First-principles data

Calculations on a Zn atom (neighbours O at 1.93, 1.95 and 2.10 Å; H at 1.60 Å; nearest metal Ga at 2.78 Å; 1.6 Å from the defect) at interstitial H (charge -1; as H on metal; nearest metals Zn at 1.6 Å, Ga at 2.0 Å, Zn at 2.2 Å, Zn at 2.8 Å and Ga at 2.9 Å) in amorphous InGaZnO₄ quenched at 3 K/ps with DFT-r2SCAN (remark: not checked against measurements; a learned potential made the glass; usually not the lowest form at this charge; without the cell's charged background, about 0.2 eV higher per unit of positive charge; with the core hole its sign may differ) yield an initial-state Zn 1s core-level binding energy shift relative to the Zn average in the defect-free film of 0.61 eV and a Zn 1s binding energy shift in the initial-state approximation, relative to the same atom without the defect of 0.09 eV.
Calculations on the reaction C2* → 2 C* on Ru/Si-terminated CsCl-type RuSi(110) with r2SCAN+rVV10//rev-vdW-DF2 (remark: not checked against measurements) yield a reaction energy for separately adsorbed reactants and products of -0.17 eV.
With ωB97X-D3(BJ), we obtain for the transition state of the gas-phase protolysis TiCl4 + (CH3)3CNH2 → Ti((CH3)3CNH)Cl3 + HCl (singlet path) a breaking titanium–chlorine bond distance of 3.00 Å, a Mayer bond index of the breaking Ti···Cl bond of 0.32, a breaking hydrogen–nitrogen bond distance of 1.43 Å, a Mayer bond index of the breaking H···N bond of 0.24, a Ti-N distance (forming bond) of 1.93 Å and a Ti–N Mayer bond order (forming bond) of 0.94.
With PBEsol on HSE06 geometries, we obtain for N on O's site next to interstitial H in HfSiO4 [I41/amd] (charge -1, spin 1/2, about C1 symmetry, nucleus: O with 1 Si at 1.60 Å and 2 Hf at 2.18 to 2.22 Å, 2.18 Å from the atom with the most spin) (remark: this charge is never the stable one; not a gapped ground state in this method; the sign means little, as η is near 1) a ¹⁷O nuclear quadrupole coupling e²Qq/h of 2.63 MHz.
Calculations on C on O's site next to F on O's site in beta-Ga2O3 [C2/m] (charge -1, on the O site with 4 Ga at 1.87 to 2.07 Å and the O site with 3 Ga at 1.84 to 1.94 Å, atom: Ga with 1 C at 1.93 Å, 4 O at 1.96 to 2.08 Å and 1 F at 2.36 Å, 1.9 Å from the defect) with PBEsol ΔSCF on r2SCAN geometries (remark: such values missed their lab check, which had only other elements) yield a ΔEB(Ga 2p) relative to the same site in the perfect lattice of -0.88 eV and a ΔEB(Ga 2p) relative to the perfect-crystal Ga site average of -0.95 eV.
Calculations on a Ta–H defect pair (Ta_Hf–Hᵢ) in ordered Hf₀.₅Zr₀.₅O₂ [Pc] (polar orthorhombic phase, Hf and Zr in alternate (001) planes, charge -2, C1 symmetry, local vibrational mode: the 2nd highest of 3) with DFT-r2SCAN yield a harmonic vibrational frequency of 1347 1/cm and an ω_harm (defect H → D) of 976 1/cm.
Calculations on CH adsorbed on Si-terminated tetragonal WSi₂(112) (periodic surface cell of 1.24 square nanometres) with rev-vdW-DF2 (remark: not checked against measurements; the surface itself rearranges) yield a ΔEf per adsorbate at 4.8 nm^-2 vs. CH₄(g) and H₂(g), mean of 0.95 eV, a ΔEf per adsorbate at 6.4 nm^-2 vs. CH₄(g) and H₂(g), mean of 1.03 eV, a ΔEf per adsorbate at 8.0 nm^-2 vs. CH₄(g) and H₂(g), mean of 1.11 eV, a ΔEf per adsorbate at 8.8 nm^-2 vs. CH₄(g) and H₂(g), mean of 1.15 eV and a ΔEf per adsorbate at 11.3 nm^-2 vs. CH₄(g) and H₂(g), mean of 1.51 eV.
Calculations on an In atom (bonded to 5 O; 3.11 Å from the defect) at interstitial H (charge +1; as a hydroxyl; nearest metals Zn at 2.4 Å, In at 2.6 Å, Ga at 2.7 Å, In at 3.1 Å and In at 3.1 Å) in amorphous In-Ga-Zn-O (In:Ga:Zn = 3:1:1) with DFT-r2SCAN (remark: not checked against measurements; a learned potential made the glass; without the cell's charged background, about 0.2 eV higher per unit of positive charge; with the core hole its sign may differ) yield an initial-state In 1s core-level binding energy shift relative to the In average in the defect-free film of 0.16 eV and an In 1s binding energy shift in the initial-state approximation, relative to the same atom without the defect of 0.13 eV.
Calculations on the reaction SiCl3OCH3* → CH3O* + SiCl3* on Si-terminated TaSi2(10-12) with harmonic transition-state theory on rev-vdW-DF2 (remark: this method missed its lab check on barriers; DFT didn't follow the whole path) yield a log10 of the forward rate constant in s⁻¹ at 200 °C of 6.6, a log10 of the forward rate constant in s⁻¹ at 300 °C of 7.4, a log10 of the forward rate constant in s⁻¹ at 400 °C of 7.9, a log10 of the reverse reaction rate per site in s⁻¹ at unit coverages and 300 °C of 0.9 and a log10 of the reaction probability per incident gas molecule at 300 °C of -5.5.
With ωB97M-V/SMD//B3LYP-D4, we obtain for the silicon nitride wet-etch step in which aqueous H₃O⁺ breaks the Si-N bond of the model cluster Si(NHSiH₃)F₂-NHSiH₃ by acid hydrolysis (3 additional explicit water molecules, 1 M etchant, associative mechanism) (remark: this method missed its lab check) a relative electronic energy of the product complex (separated reactants set to zero) of -123.0 kJ/mol.
With PBE0-D3(BJ)/SMD//B3LYP-D4, we obtain for Ge-Sn bond breaking by HF(aq) in GeSn modeled as a GeF₃-SnH₃ cluster (3 additional explicit water molecules, 1 M etchant, associative mechanism) (remark: this method missed its lab check) a G_rel of the reactant complex (RC) at 25 °C, with the infinitely separated reactants set to zero of 32.0 kJ/mol, a relative Gibbs energy of intermediate 1 (adduct, 25 °C, separated reactants = 0) of 33.5 kJ/mol, a Gibbs free energy of TS2 (Ge–F bond formation with H transfer) relative to the separated reactants at 25 °C of 81.0 kJ/mol, a Gibbs free energy change from the separated reactants to the second intermediate, an adduct, at 25 °C of 61.0 kJ/mol, a Gibbs free energy of TS3 (Ge-Sn bond cleavage) relative to the separated reactants at 25 °C of 182.9 kJ/mol and a G(Int3) − G(separated reactants) at 25 °C (Int3: bond cleaved, new group on the centre) of 167.3 kJ/mol.
With scalar-relativistic CCSD(T), we obtain for the isolated neutral Si–Se diatomic system (lowest-lying state found, measured from the free-atom dissociation limit) (remark: not checked against measurements) an interaction potential at an internuclear distance of 1.8 Å of -4.126 eV and an interaction potential at an internuclear distance of 2 Å of -5.371 eV.
With DFT-HSE06, we obtain for the vacancy in diamond cubic silicon (charge +1, spin 1/2, about D2d symmetry, nucleus: Si with 4 Si at 2.35 to 2.37 Å, 5.96 Å from the atom with the most spin, mean of 8 alike) (remark: the ground state is unsure; may not be the lowest state of this charge; not fully relaxed; not the lowest state that a search found; rough, as it's sensitive to the k-mesh; the isotropic part lacks core polarization) a smallest-magnitude principal value of the ²⁹Si hyperfine tensor of -2.55 MHz, a ²⁹Si hyperfine parameter A2 (principal values ordered by magnitude) of -2.63 MHz and a ²⁹Si A-tensor eigenvalue of greatest magnitude of -5.54 MHz.
Calculations on CH3CN adsorbed on Al/Ni-terminated NiAl(110) with detailed balance with unit sticking on rev-vdW-DF2 (remark: this method missed its lab check on binding energies) yield a log10 of the desorption rate constant in s⁻¹ at 200 °C of 5.4, a log10 of the desorption rate constant in s⁻¹ at 300 °C of 7.4 and a log10 of the desorption rate constant in s⁻¹ at 400 °C of 8.7.
With r2SCAN+rVV10, we obtain for antipolar orthorhombic (Pbca) ZrO2 with Ge on 6.25% of the cation sites (clamped to the polar phase's (001) plane at -3% biaxial strain, in its own lowest orientation, one quasi-random Zr30Ge2O64 cell) a V per cation of 33.04 Å³ and an average in-plane stress (positive = tensile, negative = compressive) of -2.1 GPa.
With HSE06 on r2SCAN geometries, we obtain for an In atom (bonded to 6 O; 2.66 Å from the defect) at interstitial H (charge +1; as a hydroxyl; nearest metals Ga at 2.4 Å, In at 2.7 Å, Ga at 2.8 Å, In at 2.8 Å and In at 2.8 Å) in amorphous In-Ga-Zn-O (In:Ga:Zn = 4:2:3) (remark: such values missed their lab check, which had only other elements; a learned potential made the glass) a ¹¹⁵In NMR quadrupolar coupling parameter C_Q of -153 MHz.